tantalum nitride (space group P6_3/mmc), (10-10) surface plane, film thickness 5.0 Å by vdW-DF-C09 (remark: doubtful: it includes the strain energy of another functional's geometry) -> surface energy 2.81 J/m²
InYN2 (space group P4/nmm), (100) surface plane, film thickness 8.6 Å by DFT (PBEsol) (remark: doubtful: it includes the strain energy of another functional's geometry) -> surface energy 2.04 J/m²
Al5PAs4 (space group Imm2), (100) surface plane, film thickness 6.0 Å by DFT (PBEsol) -> surface energy 0.90 J/m²
Ca5Ba2 (space group C2/m), (100) surface plane, film thickness 6.6 Å by DFT (PBEsol) -> surface energy 0.49 J/m²
RhRu (space group R-3m), (11-20) surface plane, film thickness 6.7 Å by DFT (PBE) -> surface energy 2.65 J/m²
Zn3SeTe2 (space group P3m1), (11-20) surface, 6.3 Å film by DFT (PBEsol) -> surface energy 0.35 J/m²
CoRh (space group C2/m), (001) surface plane, film thickness 3.9 Å by SevenNet-0 (machine-learned potential) -> surface energy 1.81 J/m²
CrCuF4 (space group Cmmm), (100) surface plane, film thickness 13.5 Å by SevenNet-l3i5 (machine-learned potential) -> surface energy 0.57 J/m²